DFT results

heavily doped β-Ga2O3 (C2/m) in which Ce occupies 1.67% of the Ga positions (N_Ce = 6.3×10²⁰ cm⁻³), uncharged dopants in a regular array, each next to 6 oxygen atoms, r2SCAN lattice as before doping, SOC ignored by LAK on r2SCAN geometries (remark: the same calculation in HSE06 missed its lab check; dopant states pin the Fermi level, so the carrier count is an estimate) → Burstein–Moss shift of the undoped host at the same electron concentration in the rigid-band approximation 0.357 eV, optical mass for the same number of electrons added to the frozen bands of the undoped host 0.319 m_e, bare plasma frequency ωp of the pristine host under rigid-band n-type doping to the same carrier density 0.811 eV